Simulation summary

At the r2SCAN+U level, rhombohedral NdMn$_{3}$V$_{4}$O$_{12}$ (R$\bar{3}$) shows an electrons per atom (filled shells, O 2p) of 5.0 and a band centre from the valence band top (filled shells, O 2p) of -4.65 eV.
At the r2SCAN level, MgCdS2 (I-42d) shows an electrons per atom (filled shells, Cd 4d) of 10, a band centre from the valence band top (filled shells, Cd 4d) of -7.14 eV, an electrons per atom (filled shells, S 3p) of 5.4 and a band centre from the valence band top (filled shells, S 3p) of -1.60 eV.
At the r2SCAN level, orthorhombic La$_{4}$NiCu$_{3}$ (Pmm2) shows an electrons per atom (filled shells, Cu 3d) of 9.7 and a band centre from the Fermi level (filled shells, Cu 3d) of -3.25 eV.
At the r2SCAN level, tetragonal Fe$_{5}$Co$_{3}$ (P4/mmm) shows an electrons per atom (filled shells, Fe 3d) of 6.7, a band centre from the Fermi level (filled shells, Fe 3d) of -3.12 eV, an electrons per atom (filled shells, Co 3d) of 7.8 and a band centre from the Fermi level (filled shells, Co 3d) of -2.90 eV.
According to r2SCAN+U, Sr2CoO2Cl2 (I4/mmm) has an electrons per atom (filled shells, Co 3d) of 7.2, a band centre from the valence band top (filled shells, Co 3d) of -2.92 eV, an electrons per atom (filled shells, O 2p) of 5.3, a band centre from the valence band top (filled shells, O 2p) of -2.57 eV, an electrons per atom (filled shells, Cl 3p) of 5.7 and a band centre from the valence band top (filled shells, Cl 3p) of -4.01 eV.
At the r2SCAN level, tetragonal HfAu$_{8}$ (I4/mmm) shows an electrons per atom (filled shells, Hf 5d) of 3.0, a band centre from the Fermi level (filled shells, Hf 5d) of -3.78 eV, an electrons per atom (filled shells, Au 5d) of 9.7 and a band centre from the Fermi level (filled shells, Au 5d) of -4.66 eV.
At the r2SCAN+rVV10 level, orthorhombic Cs$_{2}$ZnSn$_{3}$Se$_{8}$ (P2$_{1}$2$_{1}$2$_{1}$) shows an electrons per atom (filled shells, Cs 5p) of 6.0, a band centre from the valence band top (filled shells, Cs 5p) of -7.77 eV, an electrons per atom (filled shells, Zn 3d) of 10, a band centre from the valence band top (filled shells, Zn 3d) of -5.85 eV, an electrons per atom (filled shells, Sn 5s) of 1.3 and a band centre from the valence band top (filled shells, Sn 5s) of -7.67 eV.
At the r2SCAN level, hexagonal Rh$_{2}$Ga (P6$_{3}$/mmc) shows an electrons per atom (filled shells, Rh 4d) of 8.3, a band centre from the Fermi level (filled shells, Rh 4d) of -2.50 eV, an electrons per atom (filled shells, Ga 4s) of 1.1, a band centre from the Fermi level (filled shells, Ga 4s) of -7.37 eV, an electrons per atom (filled shells, Ga 4p) of 2.0 and a band centre from the Fermi level (filled shells, Ga 4p) of -3.97 eV.